| Compound | Case | Theory | Shortest adsorbate-surface Rh-Rh bond length [Å] | Nearest-neighbour C_ads–Rh_surf distance [Å] | max. Rh-C bond length (adsorbate) [Å] | max. C-C bond length (adsorbate) [Å] | Internal C-O bond length of the adsorbate [Å] |
|---|---|---|---|---|---|---|---|
| RhCp(CO)2 adsorbed on Rh(111) precovered with 12.7 H per nm² | surface cell area 1.57 nm² | rev-vdW-DF2 | 2.70 | 1.95 | 2.33 | 1.44 | 1.18 |